Calculated properties

When Cs2PaTe3O12 in R-3m is calculated with r²SCAN, the average Bader volume of Cs is 37.5 Å3, the average Bader volume of Pa is 15.8 Å3, the average Bader volume of Te is 9.1 Å3 and the average Bader volume of O is 15.2 Å3.
When TaVIr2Ge2 in Pm, no. 6 is calculated with r²SCAN, the theoretical min. direct gap (incl. SOC) is 0.78 eV.
We ran r2SCAN+rVV10 on La3AsTe6 in Cmc21 and found that its effective mass of electrons is 0.78 m₀.
When La4Fe3C5 in C2/m is calculated with r²SCAN, the ΔEf is -0.17 eV atom⁻¹.
When CaScBi2 in R-3m, no. 166 is calculated with r2SCAN+rVV10, the density of states at the Fermi energy including spin-orbit interaction is 0.47 per eV per atom.
When MnTe2S6 in C2/m, no. 12 is calculated with r2SCAN+rVV10, the G is 10.4 GPa, the elastic modulus (E) is 27.8 GPa, the Poisson's ratio is 0.34, the density ρ is 4.04 g/cm^3, the incompressibility K is 24.1 GPa and the universal anisotropic index is 5.4.
We ran r2SCAN+rVV10 on SrCaSn2Br8 in P2/m, no. 10 and found that its effective mass of electrons is 0.66 m₀.
When SrFe2AmO6 in Pmn21 is calculated with r2SCAN+U, the Vzz at the Sr nucleus is 7.08 ×10²¹ V/m², the (Vxx − Vyy)/Vzz at the Sr site is 0.22, the Sr quadrupolar coupling constant CQ (absolute value) is 52.2 MHz, the highest-frequency Sr NQR line is 8.67 MHz, the Vzz at the Fe nucleus is -3.19 ×10²¹ V/m² and the (Vxx − Vyy)/Vzz at the Fe site is 0.41.
When Fe3CrV2(PO4)6 in P1, no. 1 is calculated with r2SCAN+U, the density ρ is 3.48 g/cm^3.
When La2Ni4ZnAs3 in P-4m2, no. 115 is calculated with r²SCAN, the density of electronic states at εF is 0.56 per eV per atom.
We ran r2SCAN+rVV10 shifted to the HSE06 gap on SrPuO2(TeO3)2 in C2/m, no. 12 and found that its n(589 nm) at 52° from the a axis is 1.95, its n (E ∥ b, λ = 589 nm) is 2.08 and its refractive index at 589 nm at 32° to the c axis is 2.15.
We ran r²SCAN on NbCr2Ni9 in P4/mmm, no. 123 and found that its ΔEf is -0.07 eV atom⁻¹.